## amorphous TiO2 film surface with an areal OH density of 4.1/nm², reaction C4H12NSi* + H2 → C4H13NSi + H* at a full inhibitor layer of bis(dimethylamino)dimethylsilane (bound by SiMe2(NMe2)2 + H* → SiC4H12N* + C2H7N; 2.0 per nm²), cell footprint 1.46 nm², gas pressure set to 10 Pa
transition-state theory on rev-vdW-DF2//r2SCAN+rVV10 results
remark: r2SCAN+rVV10 missed its lab check on layers' densities and losses; one patch of a glass that a learned potential made; the saddle covers only part of the step; with estimated vibrations
log10[k(250 °C)/s⁻¹] for the adsorbed precursor state reacting: -8.9

## Al(acetylacetonate)(CH3)2/Al3Sc(111) (Al/Sc-terminated), acac: acetylacetonate
r2SCAN+rVV10//rev-vdW-DF2 results
remark: the same calculation in rev-vdW-DF2 missed its lab check
adsorption energy ΔE_ads (exothermic negative): -1.59 eV
ΔE_f [Al(s), CH4(g), H2O(g), H2(g) reference]: 3.78 eV

## reaction Al(CH3CH(CH2)CH3)3* + TiCpCl3* → Al(CH3CH(CH2)CH3)3Cl* + TiCpCl2* on Al-terminated γ-TiAl(110)
r2SCAN+rVV10//rev-vdW-DF2 results
remark: the same calculation in rev-vdW-DF2 missed its lab check; the energy of spin polarization is rev-vdW-DF2's; the program warned about an electronic state; a lower minimum lies just before the saddle; only an estimate, as no saddle converged; the slab's lower magnetic state isn't used
energy barrier measured from the isolated adsorbed reactants: 0.49 eV

## an extra Li atom in amorphous Si4O5N2, Fermi level at mid-gap
PBEsol on r2SCAN geometries results
remark: not checked against measurements; a learned potential made the glass
stable charge state q: 1 e

## H3PO4-induced splitting of Si(OH)2F-OSi(OH)3 (SiO2 model cluster) at its Si–O bond under aqueous conditions, 3 extra explicit H2O, [etchant] = 1 M, associative pathway
ωB97M-V/SMD//B3LYP-D4 results
remark: this method missed its lab check
G_rel of the product complex (25 °C, reference: infinitely separated reactants): 38.3 kJ/mol

## product complex of the gas-phase reaction WF6 + Si(OOH)(OSiH3)3 → W(OOSi(OSiH3)3)F5 + HF, singlet; second reactant: a molecular model of a hydroperoxide; surface modeled: silica
r2SCAN-D4//ωB97X-D3(BJ) results
remark: not checked against measurements
enthalpy relative to the separated reactants at 298 K: -10.6 kJ/mol

## adsorbate-free Mo(110), one impact of a neutral 25 eV Cl atom, target at 0 K, bombarded at normal incidence, line of incidence 0.87 Å from Mo in the surface plane and 0.84 Å from Mo 2.1 Å beneath it, depth zero at the highest host atom, negative on the vacuum side
r2SCAN molecular dynamics results
remark: one trajectory, not a mean
E_kin of the projectile at 32.2 fs: 9.19 eV
E_kin of the projectile at 42.2 fs: 7.94 eV
E_kin of the projectile at 51 fs: 10.18 eV
E_kin of the projectile at 59.6 fs: 9.61 eV
E_kin of the projectile at 68.5 fs: 8.83 eV

## the gas-phase dissociative ionization e⁻ + SnH(vinyl) → SnH + C2H3⁺ + 2 e⁻
ωB97M-V//ωB97X-D3(BJ) results
remark: not checked against measurements
E_th (thermochemical, 0 K): 11.17 eV

## a 4-atom Fe cluster on Ru(0001), unreacted with the surface
r2SCAN+rVV10 results
remark: this method missed its lab check; a larger cell may hold a lower, longer shape; the program warned about an electronic state; its magnetic state differs between methods
energy of the heaped or upright form less the flat-lying form: 1.54 eV

## IrSi (Pnma, orthorhombic), hydrogen trapped by the silicon vacancy, H in 2-fold Ir coordination
PBEsol on rescaled r2SCAN geometries results
remark: not checked against measurements
binding energy E_b between the vacancy and the H interstitial (zero-point vibrations omitted, positive if binding is favourable): 1.15 eV
vacancy trap binding energy for the hydrogen interstitial (attraction positive, r2SCAN ZPVE included): 1.07 eV

## cyclo[CH(SiCl3)CHCHCHCH] adsorbed on Si-terminated Mo3Si(110)
rev-vdW-DF2 results
minimum bond length from adsorbed-species carbon to surface silicon: 2.03 Å
minimum bond length from adsorbed-species carbon to surface molybdenum: 2.28 Å
maximum Cl-Si bond length within the adsorbate: 2.06 Å
d(Si–C) in the adsorbate: 1.88 Å
r_max(C–C), adsorbate-internal bonds: 1.55 Å

## gaseous 2-C4F8⁻, doublet, anion of: (E)-octafluoro-2-butene
ωB97X-D3(BJ) results
remark: the ion is twisted about the double bond
zero point energy (ZPE): 1.158 eV

## amorphous Si3N4 surface with 4.3 NH2 nm⁻² and 4.3 NH nm⁻², (cyclopentadienyl)tris(dimethylamido)hafnium adsorbed on a full inhibitor layer of 1,2,4-triazole (bound by triazole + NH2* → C2H2N3* + NH3; 3.4 per nm²), surface cell area 1.16 nm²
r2SCAN+rVV10 results
remark: not checked against measurements; one patch of a glass that a learned potential made; the slab has a lower form
molecular E_ads, negative for exothermic adsorption: -0.86 eV

## single gas-phase pair of neutral Mn and Zn atoms, lowest state identified, atoms colliding head-on, vs. initial relative kinetic energy
scalar-relativistic PBE0 results
remark: not checked against measurements
distance of closest approach at 1 eV: 2.220 Å
distance of closest approach at 3 eV: 1.874 Å
distance of closest approach at 10 eV: 1.543 Å
distance of closest approach at 30 eV: 1.261 Å
distance of closest approach at 100 eV: 0.975 Å
distance of closest approach at 300 eV: 0.739 Å

## cleavage of the Ge–H bond in the SiGe cluster model GeH(SiH3)(OH)-H by aqueous F⁻, 3 added explicit waters, c(etchant) = 1 mol/L, associative path instead of the lowest path located
LC-ωPBE-D3(BJ)/SMD//B3LYP-D4 results
remark: this method missed its lab check; rough, as a constrained structure stands in for a saddle; ωB97M-V's barriers for Ge and SiGe are far above those from measured etch rates
activation free energy at 25 °C (largest rise from the reactants or any earlier minimum): 156.9 kJ/mol

## silicon-doped Hf0.5Zr0.5O2, antipolar orthorhombic phase (Pbca), dopant concentration 6.25% of cation sites, on a (001) polar-phase template at -2% epitaxial strain, in its own energetically favored orientation, one Hf15Zr15Si2O64 quasirandom configuration
LDA results
remark: not checked against measurements
energy above the polar Pca2_1 film: -6.6 meV per formula unit

## ZnGaInO4 (P2/m, monoclinic), antisite zinc on the gallium sublattice adjacent to tungsten at the indium position, ordered-cation model, ground-state structure for each q
r2SCAN results
remark: the supercell may bias an open shell's anisotropy; not checked against measurements
dE_f/dε_∥ ((001) biaxial strain, tension positive, charge state +1, E_F = E_VBM): 68 meV/%
∂E_form/∂ε for [100] uniaxial loading with free lateral relaxation, tensile strain positive, charge +1, Fermi energy at the VBM: 4 meV/%

## monolayer MoS2, after adsorbing 2.9 H per nm², reaction 1/2 H2(g) → H(surface), 1.40 nm² cell
RPBE//r2SCAN+rVV10 results
remark: not checked against measurements
average reaction energy from zero to this coverage: 1.63 eV
avg. reaction energy, initial coverage 1.4 nm⁻², final coverage as stated: 1.68 eV

## hydroxylated monoclinic HfO2(-111) with 2.3 × 10¹⁴ terminal and 2.3 × 10¹⁴ bridging OH cm⁻², after adsorbing 0.8 × 10¹⁴ HF cm⁻², 1.31 nm² supercell
r2SCAN+rVV10 results
valence-band maximum (VBM) of the upper half-slab on the absolute vacuum scale: -6.95 eV
local LUMO energy in the slab's upper half (vacuum level as zero): -2.11 eV

## the reaction Rh(MeCp)(chd)* → Rh(chd)* + (MeCp)* on Rh(111), chd: 1,3-cyclohexadiene
rev-vdW-DF2 results
remark: this method puts whole depositions too far uphill
reaction energy with each species adsorbed separately: -2.11 eV

## V_O + N near the interface of a-Al2O3 on bixbyite In2O3(001), 0.1 Å from interface 1 on the amorphous Al2O3 side
HSE06 results
remark: one site in one model; a nearby site is lower; a lower state of another sort isn't counted; a lower structure may be missing; a lower electronic state wasn't relaxed; includes a wider rearrangement of the stack; not checked against measurements
passivation energy E_pass relative to N2 molecules at E_F = E_VBM + E_g/2 of bixbyite In2O3 (< 0 if exothermic): 1.17 eV
passivation reaction energy (negative if exothermic) from NH3, releasing 3/2 H2 (Fermi level at mid-gap of bixbyite In2O3): 2.28 eV

## a regular Si-O bond near the interface of amorphous HfO2 on amorphous SiO2, 1.3 Å into the amorphous SiO2 from interface 1, total charge 0, reaction: Si-O + a free H atom → Si• + H-O
HISS + transition-state theory with a kT/h prefactor results
remark: one path at one site in one model; the bonds that change differ from those named; the path may cross electronic states; an end point may not be fully relaxed; more than one step, with one saddle converged; not checked against measurements
decadic logarithm of the forward rate constant in 1/s, corrected for zero-point energy, at 125 °C: -14.5
decadic logarithm of the forward rate constant in 1/s, corrected for zero-point energy, at 400 °C: -3.1

## reaction RuCl2(g) → RuCl(g) + Cl(g)
CCSD(T)//ωB97X-D3(BJ) results
remark: not checked against measurements
bond dissociation energy D_0: 4.05 eV

## GaN (P63mc) with Si on 1.39% of the N sites (6.1×10²⁰ cm⁻³), periodic array of neutral dopants, at the undoped r2SCAN lattice, no spin-orbit coupling
TASK on r2SCAN geometries results
remark: not checked against measurements
projection of the CBM state onto Si: 0.4 %
energy of the minority-spin conduction band edge relative to the majority-spin edge: 0.009 eV

## amorphous In-Zn oxide (In:Zn = 1:3), O atom (neighbours Zn at 2.04 Å (which has 4 O), In at 2.15 Å (5 O), In at 2.18 Å (5 O), In at 2.26 Å (6 O)), defect-free, quenched sample 4
LAK ΔSCF on r2SCAN geometries results
remark: not checked against measurements; a learned potential made the glass
ΔE_B(O 1s) with respect to the pristine-film O average: 0.62 eV

## gas-phase reaction Ti(N(CH3)2)3Cp → Ti(N(CH3)2)3 + Cp
optB88-vdW//PBE0-D3(BJ) results
remark: not checked against measurements
molar reaction enthalpy at 298 K: 340.3 kJ/mol

## initially bare wurtzite ZnO(10-10) after substitution of 8.9 O/nm² by S, 1.34 nm² supercell
r2SCAN+rVV10 results
remark: a rebuilt layer, which a real surface needn't reach
mean q_Bader of added S (bound to 4 Zn, at least one of them > 0.6 Å above the S): -0.97 e
mean sulfur–zinc bond length for added sulfur that is 4-fold coordinated by zinc and sits over 0.6 Å below at least one of those atoms: 2.359 Å

## gas-phase DEA reaction MoCl4(NH2) + e⁻ → MoCl3(NH2)⁻ + Cl
ωB97M-V//ωB97X-D3(BJ) results
remark: not checked against measurements
E_th (thermochemical, 0 K): -0.18 eV

## tetragonal GeO2, fluorine at the oxygen position, charge +1, atom: O with 3 Ge at 1.86 to 1.95 Å and 1 F at 2.40 Å, 2.4 Å from the defect
r2SCAN results
ground-state q_Bader(O): -1.27 e
change in O Bader charge relative to the perfect crystal: 0.02 e

## cubic BAs, zinc interstitial, net charge +2 e
PBEsol results
direction-independent on-site spring constant k of zinc: 10.6 eV/Å²

## gaseous RuI2(CO)3, name: tricarbonyldiiodoruthenium
r2SCAN-D4//ωB97X-D3(BJ) results
remark: not checked against measurements
adiabatic ionization energy (rearranged cation): 8.16 eV
EA_ad: 3.07 eV

## reaction Pt(CH3)(cod)* → Pt(cod)* + CH3* on Si-terminated PtSi(011) (axes b < a < c), cod: 1,5-cyclooctadiene
harmonic transition-state theory on optB88-vdW//rev-vdW-DF2 results
remark: the same calculation in rev-vdW-DF2 missed its lab check on barriers
decadic logarithm of the forward rate coefficient in s⁻¹ at 200 °C: 8.3
decadic logarithm of the forward rate coefficient in s⁻¹ at 300 °C: 9.0
decadic logarithm of the forward rate coefficient in s⁻¹ at 400 °C: 9.5
log10(k_rev/s⁻¹) at 300 °C, per site at unit coverages: -3.6